Simulation summary

Crystal & Method & Remark & Result \\
\hline
Fm-3m Ag(110) on Cmcm Fe3Al2Si4(010) & r2SCAN+rVV10 & - & work of separation 2.48 J/m²; shortest distance across 2.52 Å; contact potential 0.13 eV \\
RbH(110)/Bi$_{2}$O$_{2}$Te(103) interface & r2SCAN+rVV10 & - & work of separation 0.69 J/m²; shortest distance across 1.97 Å; interface dipole -2.70 eV \\
VB$_{2}$(10-11)/Al(100) interface & r2SCAN+rVV10 & - & work of separation 2.65 J/m²; shortest distance across 2.20 Å; contact potential 0.43 eV \\
MgAl$_{2}$O$_{4}$(110)/Bi$_{2}$Al$_{4}$O$_{9}$(100) interface & r2SCAN+rVV10 & - & work of separation 1.29 J/m²; shortest distance across 1.76 Å; interface dipole 0.84 eV \\
TiAlN$_{2}$(001) [rock salt (100)]/ferroelectric orthorhombic ZrO$_{2}$(110) interface & r2SCAN+rVV10 & this method failed a lab check: work of separation & work of separation 2.02 J/m² \\
TiO$_{2}$(112) [I4$_{1}$/amd]/BiOF(001) interface & r2SCAN+rVV10 & - & work of separation 1.30 J/m²; shortest distance across 1.96 Å; interface dipole 1.34 eV \\
CoSn$_{2}$(110)/AlGaN$_{2}$(010) [wurtzite (10-10)] interface & r2SCAN+rVV10 & this method failed a lab check: work of separation & work of separation 1.33 J/m² \\
Cu(001) on Si3N4(0001) (α-silicon nitride structure) & r2SCAN+rVV10 & this method failed its lab check & work of separation 1.84 J/m²; work of adhesion (at most twice the metal's surface energy) 1.84 J/m²; contact angle 95 degrees \\
HfN(100)/Ba$_{5}$Sb$_{4}$(001) interface & r2SCAN+rVV10 & this method failed a lab check: work of separation & work of separation 0.89 J/m² \\
C2/m TiO(001) on R-3c Al6Ge5(11-20) & r2SCAN+rVV10 & this method failed a lab check: work of separation & work of separation 2.21 J/m² \\
Hf$_{2}$Te(001)/Rh(100) interface & r2SCAN+rVV10 & - & work of separation 3.05 J/m²; shortest distance across 2.42 Å; contact potential -1.71 eV \\
P-4m2 AlInP2(112) [zincblende (110)] on Ia-3 In2O3(110) & r2SCAN+rVV10 & - & work of separation 1.31 J/m²; shortest distance across 1.62 Å; interface dipole 0.36 eV \\